First-principles data

compound, space group, functional, result
AsFrLi2, "Pmmn, orthorhombic", r2SCAN+rVV10, principal component of the electric field gradient at the francium site -23.5 ×10²¹ V/m²; EFG asymmetry parameter η at the Fr site 0.21; principal component of the electric field gradient at the lithium site 0.31 ×10²¹ V/m²; EFG asymmetry parameter η at the Li site 0.00; abs(C_Q) for Li 0.298 MHz; highest Li NQR frequency 0.149 MHz
AsGeO6Tl, "P312, trigonal", r2SCAN, volume 11.1 A^3/atom